Computed values

When rhenium on the platinum site (Re_Pt) in Pt2Si3 (P6_3/mmc) (6.25% Re doping) is calculated with DFT (r2SCAN), the density of states within about 0.4 eV of the Fermi level is 0.258 states/eV per atom. We ran optB88-vdW on niobium on the zirconium site (Nb_Zr) (8-fold site) in NSi3Zr5 (P6_3/mcm) (1/20 substitution) and found that its density of states within about 0.4 eV of the Fermi level is 0.413 states/eV per atom. We ran DFT (PBEsol) on O6SrTa3 (R3m) and found that its density of states within about 0.4 eV of the Fermi level is 0.413 states/eV per atom. When a neutral vacant yttrium site (Va_Y) in CuScY (P31m) (calculated in a cell of 27 atoms) is calculated with DFT (r2SCAN), the density of states within about 0.4 eV of the Fermi level is 0.852 states/eV per atom. When Ti3Ta2NbRu6 (P4mm) is calculated with DFT (PBEsol), the density of states within about 0.4 eV of the Fermi level is 1.009 states/eV per atom. When a neutral manganese-on-vanadium antisite (Mn_V) (site 1 of 2) in Mn2O8V3 (C2/m) (calculated in a cell of 26 atoms) is calculated with DFT (PBEsol) (remark: doubtful: the average over energy may be far from the value at the Fermi level itself, and can even change the other way), the density of states within about 0.4 eV of the Fermi level is 0.465 states/eV per atom. When Al9MgSc2 (P4/mmm) is calculated with DFT (PBEsol), the density of states within about 0.4 eV of the Fermi level is 0.385 states/eV per atom. When MoS8VW2 (Imm2) is calculated with N12 (remark: doubtful), the density of states within about 0.4 eV of the Fermi level is 0.284 states/eV per atom. When a neutral vacant germanium site (Va_Ge) (site 1 of 3) in Ge3NiPd4Pt (P1) (calculated in a cell of 27 atoms) is calculated with DFT (PBEsol), the density of states within about 0.4 eV of the Fermi level is 0.417 states/eV per atom. We ran r2SCAN-L on Au substituting for Ni (site 2 of 2) in Ni6InSn (P-6m2) (1 in 18) and found that its density of states within about 0.4 eV of the Fermi level is 0.971 states/eV per atom. When palladium on the platinum site (Pd_Pt) (5-fold site) in GaLaPt2 (Pnma) (1/16 substitution) is calculated with DFT (PBEsol), the density of states within about 0.4 eV of the Fermi level is 0.506 states/eV per atom. When AgCo (P-3m1) is calculated with WC, the density of states within about 0.4 eV of the Fermi level is 0.926 states/eV per atom, the spin polarisation near the Fermi level is -66.32 % and the largest spin moment on one atom is 1.810 μB. When Al5Ni2 (C2/c) is calculated with DFT (LDA), the density of states within about 0.4 eV of the Fermi level is 0.301 states/eV per atom. We ran r2SCAN+SOC on NRhTi2 (R-3m) and found that its density of states within about 0.4 eV of the Fermi level is 0.663 states/eV per atom. We ran BEEF-vdW on sulfur on the tellurium site (S_Te) in Se7TaTeW3 (P3m1) (1/4 substitution) and found that its density of states within about 0.4 eV of the Fermi level is 0.213 states/eV per atom. We ran DFT (PBEsol) on phosphorus on the bismuth site (P_Bi) in BiPd2Sr (R-3m) (1/8 substitution) (remark: doubtful) and found that its density of states within about 0.4 eV of the Fermi level is 0.464 states/eV per atom. When neutral interstitial rhodium (Rh_i) in CuRh2Sr3 (R-3c) (calculated in a cell of 24 atoms) is calculated with HSE12s, the density of states within about 0.4 eV of the Fermi level is 0.456 states/eV per atom. We ran DFT (r2SCAN) on IrRh2S8 (P-1) and found that its density of states within about 0.4 eV of the Fermi level is 0.357 states/eV per atom and its energy of mixing from Ir3S8 and Rh3S8 in the R-3 structure is 3.623 meV/atom. When SSe5Sn5 (C2/m) is calculated with DFT (PBEsol), the density of states within about 0.4 eV of the Fermi level is 0.409 states/eV per atom, the shear modulus (Hill average) is 20.92 GPa, the Young's modulus (Hill average) is 54.88 GPa, the Poisson's ratio (Hill average) is 0.311, the longitudinal speed of sound in a polycrystal is 3.603 km/s and the transverse speed of sound in a polycrystal is 1.885 km/s. When a neutral vacant lanthanum site (Va_La) in ordered LaGa0.5Al3.5 (P-4m2) (calculated in a cell of 30 atoms) is calculated with DFT (PBEsol), the density of states within about 0.4 eV of the Fermi level is 0.435 states/eV per atom. We ran DFT (PBEsol) on a neutral vacant scandium site (Va_Sc) (8-fold site) in AgInPd2Sc4 (R-3m) (calculated in a cell of 32 atoms) and found that its density of states within about 0.4 eV of the Fermi level is 0.792 states/eV per atom. When a neutral vacant vanadium site (Va_V) in C5Ti2VZr2 (R-3m) (calculated in a cell of 40 atoms) is calculated with DFT (PBEsol), the density of states within about 0.4 eV of the Fermi level is 0.286 states/eV per atom. When yttrium on the calcium site (Y_Ca) in Ca2Cu4MgSi3 (C222) (1/6 substitution) is calculated with DFT (r2SCAN), the density of states within about 0.4 eV of the Fermi level is 0.395 states/eV per atom. We ran hybrid DFT (HSE06) on tin on the aluminum site (Sn_Al) (next to 8 Al and 4 W) in Al5RuW2 (P4/mmm) (1/20 substitution) and found that its density of states within about 0.4 eV of the Fermi level is 0.418 states/eV per atom.